DFT results

crystal & space group & theory & result \\
\hline
Ta14NbRu & Cmmm & r²SCAN & intraband plasma frequency 5.60 eV; Fermi velocity v$_F$ (rms) 4.50 ×10⁵ m/s; ρλ 7.63 ×10⁻¹⁶ Ω m²; minimum plasma frequency 4.31 eV; maximum plasma energy ħω_p 7.01 eV; ρλ product along the best axis 4.97 ×10⁻¹⁶ Ω m² \\
Ag$_2$CaSiTe$_4$ & I222, orthorhombic & r²SCAN+rVV10 & intraband plasma frequency 0.53 eV; Fermi velocity v$_F$ (rms) 3.35 ×10⁵ m/s; ρλ 625 ×10⁻¹⁶ Ω m²; minimum plasma frequency 0.39 eV; maximum plasma energy ħω_p 0.60 eV; ρλ product along the best axis 522 ×10⁻¹⁶ Ω m² \\
Pd$_3$Ni$_3$Se$_8$ & R-3m, rhombohedral & r²SCAN & intraband plasma frequency 2.82 eV; Fermi velocity v$_F$ (rms) 3.34 ×10⁵ m/s; ρλ 22.5 ×10⁻¹⁶ Ω m²; minimum plasma frequency 2.81 eV; maximum plasma energy ħω_p 2.83 eV; ρλ product along the best axis 21.7 ×10⁻¹⁶ Ω m² \\
Bi$_3$Rh$_2$ & P6$_3$/mmc, hexagonal & r²SCAN & intraband plasma frequency 4.46 eV; Fermi velocity v$_F$ (rms) 5.62 ×10⁵ m/s; ρλ 14.7 ×10⁻¹⁶ Ω m²; minimum plasma frequency 4.11 eV; maximum plasma energy ħω_p 4.63 eV; ρλ product along the best axis 13.7 ×10⁻¹⁶ Ω m² \\
Mn$_2$Te$_3$ & C2/m, monoclinic & r²SCAN+rVV10 & intraband plasma frequency 2.82 eV; Fermi velocity v$_F$ (rms) 5.22 ×10⁵ m/s; ρλ 35.2 ×10⁻¹⁶ Ω m²; minimum plasma frequency 2.46 eV; maximum plasma energy ħω_p 3.17 eV; ρλ product along the best axis 29.4 ×10⁻¹⁶ Ω m² \\
CoCr$_3$Ti$_2$ & R-3m, rhombohedral & r²SCAN & intraband plasma frequency 3.59 eV; Fermi velocity v$_F$ (rms) 2.88 ×10⁵ m/s; ρλ 11.7 ×10⁻¹⁶ Ω m²; minimum plasma frequency 3.30 eV; maximum plasma energy ħω_p 3.73 eV; ρλ product along the best axis 10.9 ×10⁻¹⁶ Ω m² \\
GaAu$_6$Zr & C2/m, monoclinic & r²SCAN & intraband plasma frequency 3.55 eV; Fermi velocity v$_F$ (rms) 6.04 ×10⁵ m/s; ρλ 25.3 ×10⁻¹⁶ Ω m²; minimum plasma frequency 2.65 eV; maximum plasma energy ħω_p 4.20 eV; ρλ product along the best axis 18.3 ×10⁻¹⁶ Ω m² \\
In$_2$Rh$_6$N & Fm-3m, cubic & r²SCAN & intraband plasma frequency 3.95 eV; Fermi velocity v$_F$ (rms) 3.46 ×10⁵ m/s; ρλ 11.4 ×10⁻¹⁶ Ω m² \\
Co$_3$Ge$_7$ & Im-3m, cubic & r²SCAN & intraband plasma frequency 1.60 eV; Fermi velocity v$_F$ (rms) 3.12 ×10⁵ m/s; ρλ 62.7 ×10⁻¹⁶ Ω m² \\
CdRhDy$_4$ & F-43m, cubic & r²SCAN & intraband plasma frequency 1.67 eV; Fermi velocity v$_F$ (rms) 1.94 ×10⁵ m/s; ρλ 37.1 ×10⁻¹⁶ Ω m² \\
MgCo4Si6 & I-42m & r²SCAN & intraband plasma frequency 3.05 eV; Fermi velocity v$_F$ (rms) 5.20 ×10⁵ m/s; ρλ 29.5 ×10⁻¹⁶ Ω m²; minimum plasma frequency 1.79 eV; maximum plasma energy ħω_p 3.52 eV; ρλ product along the best axis 22.5 ×10⁻¹⁶ Ω m² \\
AlZnScGe$_2$ & P3m1, trigonal & r²SCAN & intraband plasma frequency 2.70 eV; Fermi velocity v$_F$ (rms) 5.37 ×10⁵ m/s; ρλ 40.5 ×10⁻¹⁶ Ω m²; minimum plasma frequency 2.26 eV; maximum plasma energy ħω_p 2.90 eV; ρλ product along the best axis 34.0 ×10⁻¹⁶ Ω m² \\
Cr$_2$ScB$_6$ & Immm, orthorhombic & r²SCAN & intraband plasma frequency 3.33 eV; Fermi velocity v$_F$ (rms) 3.23 ×10⁵ m/s; ρλ 15.2 ×10⁻¹⁶ Ω m²; minimum plasma frequency 2.70 eV; maximum plasma energy ħω_p 3.77 eV; ρλ product along the best axis 12.1 ×10⁻¹⁶ Ω m² \\
Ti4MnIr & P4/mmm & r²SCAN & intraband plasma frequency 3.57 eV; Fermi velocity v$_F$ (rms) 2.74 ×10⁵ m/s; ρλ 10.9 ×10⁻¹⁶ Ω m²; minimum plasma frequency 1.40 eV; maximum plasma energy ħω_p 4.26 eV; ρλ product along the best axis 7.62 ×10⁻¹⁶ Ω m² \\
Cu$_3$Ca$_2$Ge$_2$ & C2/m, monoclinic & r²SCAN & intraband plasma frequency 4.26 eV; Fermi velocity v$_F$ (rms) 6.58 ×10⁵ m/s; ρλ 19.4 ×10⁻¹⁶ Ω m²; minimum plasma frequency 2.85 eV; maximum plasma energy ħω_p 5.21 eV; ρλ product along the best axis 14.1 ×10⁻¹⁶ Ω m² \\
LiLaPdGe2 & I-4m2 & r²SCAN & intraband plasma frequency 4.71 eV; Fermi velocity v$_F$ (rms) 6.40 ×10⁵ m/s; ρλ 14.6 ×10⁻¹⁶ Ω m²; minimum plasma frequency 4.28 eV; maximum plasma energy ħω_p 5.46 eV; ρλ product along the best axis 10.9 ×10⁻¹⁶ Ω m² \\